Computed values

When copper (111) surface, bare before adsorption, with 1.5 × 10¹⁴ S atoms/cm² adsorbed (0.66 nm² surface cell) is calculated with r²SCAN+rVV10 (remark: from a provisional projection), the average ICOHP between an added S atom in an fcc hollow and its 3 bonded Cu neighbors is -2.35 eV and the mean ICOBI per S–Cu bond for S adsorbed in an fcc hollow and coordinated to 3 Cu is 0.35.